Within r²SCAN+U, cubic Br6 Ce1 Cs2 Li1 (Fm-3m) is found to have a ⟨V_Bader⟩(Cs) of 41.3 Å^3, a ⟨V_Bader⟩(Li) of 4.0 Å^3, a ⟨V_Bader⟩(Ce) of 20.5 Å^3 and a ⟨V_Bader⟩(Br) of 41.7 Å^3.